Calculated properties

silver gallium ditelluride (I-42d) / r²SCAN / κ_lat along the a axis at 300 K from the phonon Boltzmann equation in r2SCAN 1.69 W/mK / b-axis lattice thermal conductivity at 300 K from the Boltzmann transport equation with r2SCAN 1.69 W/mK / κph ∥ c (300 K, BTE, r2SCAN) 1.73 W/mK / κ-weighted median phonon MFP (r2SCAN, BTE, 300 K) 72.1 nm / lattice contribution to the thermal conductivity at 300 K (directional average, single isotope per element, r2SCAN + BTE) 1.71 W/mK / 4-phonon to total scattering rate ratio for heat-carrying modes (phonon BTE, r2SCAN, 300 K) 24.9 % [observed: thermal conductivity 1 W/(m K) (chalcopyrite, 300 K)]
Ca4TeS3 (Pm-3m) / r²SCAN / κ_lat along the a axis at 300 K from the phonon Boltzmann equation in r2SCAN 5.61 W/mK / b-axis lattice thermal conductivity at 300 K from the Boltzmann transport equation with r2SCAN 5.61 W/mK / κph ∥ c (300 K, BTE, r2SCAN) 5.61 W/mK / κ-weighted median phonon MFP (r2SCAN, BTE, 300 K) 26.4 nm / lattice contribution to the thermal conductivity at 300 K (directional average, single isotope per element, r2SCAN + BTE) 5.73 W/mK / 4-phonon to total scattering rate ratio for heat-carrying modes (phonon BTE, r2SCAN, 300 K) 14.3 %
Li2MgH4 (Pbam) / r2SCAN+rVV10 / κ_lat along the a axis at 300 K from the phonon Boltzmann equation in r2SCAN 5.72 W/mK / b-axis lattice thermal conductivity at 300 K from the Boltzmann transport equation with r2SCAN 5.23 W/mK / κph ∥ c (300 K, BTE, r2SCAN) 9.48 W/mK / κ-weighted median phonon MFP (r2SCAN, BTE, 300 K) 14.2 nm / lattice contribution to the thermal conductivity at 300 K (directional average, single isotope per element, r2SCAN + BTE) 7.02 W/mK / 4-phonon to total scattering rate ratio for heat-carrying modes (phonon BTE, r2SCAN, 300 K) 15.2 %
Cu2MgSiSe4 (Pmn21) / r²SCAN / κ_lat along the a axis at 300 K from the phonon Boltzmann equation in r2SCAN 3.74 W/mK / b-axis lattice thermal conductivity at 300 K from the Boltzmann transport equation with r2SCAN 3.10 W/mK / κph ∥ c (300 K, BTE, r2SCAN) 3.69 W/mK / κ-weighted median phonon MFP (r2SCAN, BTE, 300 K) 133.4 nm / lattice contribution to the thermal conductivity at 300 K (directional average, single isotope per element, r2SCAN + BTE) 3.56 W/mK / 4-phonon to total scattering rate ratio for heat-carrying modes (phonon BTE, r2SCAN, 300 K) 14.0 %
CuAu-I GaAlAs2 / r2SCAN+rVV10 / κ_lat along the a axis at 300 K from the phonon Boltzmann equation in r2SCAN 46.81 W/mK / b-axis lattice thermal conductivity at 300 K from the Boltzmann transport equation with r2SCAN 46.81 W/mK / κph ∥ c (300 K, BTE, r2SCAN) 40.15 W/mK / κ-weighted median phonon MFP (r2SCAN, BTE, 300 K) 275.5 nm / lattice contribution to the thermal conductivity at 300 K (directional average, single isotope per element, r2SCAN + BTE) 45.37 W/mK / 4-phonon to total scattering rate ratio for heat-carrying modes (phonon BTE, r2SCAN, 300 K) 10.0 % [observed: Al0.5Ga0.5As (alloy, F-43m): thermal conductivity 11 W/(m K) (alloy)]
Cu2BeSiTe4 (I-42m) / r²SCAN / κ_lat along the a axis at 300 K from the phonon Boltzmann equation in r2SCAN 14.42 W/mK / b-axis lattice thermal conductivity at 300 K from the Boltzmann transport equation with r2SCAN 14.42 W/mK / κph ∥ c (300 K, BTE, r2SCAN) 11.19 W/mK / κ-weighted median phonon MFP (r2SCAN, BTE, 300 K) 155.5 nm / lattice contribution to the thermal conductivity at 300 K (directional average, single isotope per element, r2SCAN + BTE) 13.83 W/mK / 4-phonon to total scattering rate ratio for heat-carrying modes (phonon BTE, r2SCAN, 300 K) 13.6 %
Ag2Ga2SeS3 (C2) / r²SCAN / κ_lat along the a axis at 300 K from the phonon Boltzmann equation in r2SCAN 0.79 W/mK / b-axis lattice thermal conductivity at 300 K from the Boltzmann transport equation with r2SCAN 0.80 W/mK / κph ∥ c (300 K, BTE, r2SCAN) 0.85 W/mK / κ-weighted median phonon MFP (r2SCAN, BTE, 300 K) 8.3 nm / lattice contribution to the thermal conductivity at 300 K (directional average, single isotope per element, r2SCAN + BTE) 0.80 W/mK / 4-phonon to total scattering rate ratio for heat-carrying modes (phonon BTE, r2SCAN, 300 K) 27.0 %
Ca2TeSe (R3m) / r2SCAN+rVV10 / κ_lat along the a axis at 300 K from the phonon Boltzmann equation in r2SCAN 2.77 W/mK / b-axis lattice thermal conductivity at 300 K from the Boltzmann transport equation with r2SCAN 2.77 W/mK / κph ∥ c (300 K, BTE, r2SCAN) 1.66 W/mK / κ-weighted median phonon MFP (r2SCAN, BTE, 300 K) 12.4 nm / lattice contribution to the thermal conductivity at 300 K (directional average, single isotope per element, r2SCAN + BTE) 2.43 W/mK / 4-phonon to total scattering rate ratio for heat-carrying modes (phonon BTE, r2SCAN, 300 K) 13.7 %